With r²SCAN, we obtain for BeZnSeTe (P3m1) an energy of formation of -0.67 eV per atom.

Calculations on InGaAl4P2Sb4 (Cm) with r²SCAN (remark: without LO-TO splitting) yield a top optical phonon of 427 cm⁻¹.

With r2SCAN+rVV10, we obtain for LaRu2GeSi (I4mm) (at the lattice parameters of LaCo2GeSi) a density of states within about 0.2 eV of the Fermi level of 0.538 states/eV per atom.

Calculations on ordered RbKSe0.25S0.75 (Pm) with HSE yield a density of 2.758 g/cm³, a mean distance to the nearest neighbour of 3.243 Å, a lattice constant a of 8.375 Å, a lattice constant b of 5.044 Å, a lattice constant c of 9.598 Å and a β of the conventional cell of 90.36 °.